Co2ZrP2, slab cut parallel to the (100) plane, about 7 Å thick, orientation given in the ordered crystal's axes, with manganese in place of the outermost cobalt by HSE06 → calculated bandgap energy 0.0 eV
orthorhombic Cu3Ge by HSE06 → calculated bandgap energy 0.0 eV
(010)-oriented CrAs2 surface (Cmc2_1), thickness t = 22.7 Å by PBEsol → calculated bandgap energy 0.0 eV
CuAgO2 (P2_1/c) by HISS → calculated bandgap energy 1.4 eV
(100)-oriented NiPt4Fe4 surface (I4/mmm), thickness t = 12.1 Å by HISS → calculated bandgap energy 0.0 eV
(010)-oriented Ni2TiNa2S4 surface (C2/m), thickness t = 7.0 Å by HSE06 (remark: doubtful) → calculated bandgap energy 0.2 eV
ScSe2 (P-1), 2D form, N = 3 layers by HSE06+D3 → calculated bandgap energy 2.2 eV
NaO2Br (P21/c), (010) surface, 5.7 Å film by PBEsol → calculated bandgap energy 1.8 eV